Simulation summary

compound & system & method & remark & result \\
\hline
bare Ru(0001) surface & reaction CHO2* + H2O → HCOOH + OH* at a full inhibitor layer of HCOOH (bound by HCOOH → CHO2* + ½ H2; 7.6 per nm²), surface cell area 1.57 nm² & r2SCAN+rVV10 & - & Bader charge of the reacting H atom at the transition state 0.68 e \\
amorphous ternary oxide containing indium and zinc in a mole ratio of 1 to 3 & Zn atom (with a share of the trapped electrons; neighbours O at 1.85, 1.89 and 2.04 Å; nearest metal Zn at 2.61 Å; 1.92 Å from the defect) at an O vacancy (charge 0; the missing O was bonded to 1 In and 3 Zn; nearest metals Zn at 1.7 Å, In at 1.9 Å, Zn at 1.9 Å, Zn at 2.2 Å and Zn at 3.0 Å) & HSE06 on r2SCAN geometries & such values missed their lab check; a learned potential made the glass; it may ionize in a larger cell; the sign means little, as η is near 1 & quadrupole coupling C_Q of ⁶⁷Zn -40.0 MHz; field-gradient asymmetry η 0.94 \\
rock salt GaN with Zn on 16.7% of the cation sites and Ti on 16.7% of the cation sites & stress-free, one quasi-random Ga32Zn8Ti8N48 cell & r2SCAN+rVV10 & - & effective coordination number of N 5.8; mean bond length of N 2.110 Å \\
gas-phase reaction ZnCl(OSiH3) → Zn(OSiH3) + Cl & - & CCSD(T)//PBE0-D3(BJ) & - & bond dissociation enthalpy at 298 K 436.3 kJ/mol \\